DFT results

1. bare α-Al2O3(0001), surface Al atom (bonded to 6 O; 0.7 Å below the adsorbate-free surface's top heavy atom) beside reacted GeCl4 (split into Cl3Ge (on Al and O) and Cl (on Al)), coverage 0.73 per nm²: r2SCAN+rVV10 (remark: other products may be lower) Al-O bond length (min) 1.73 Å, length of the longest aluminum–oxygen bond 2.09 Å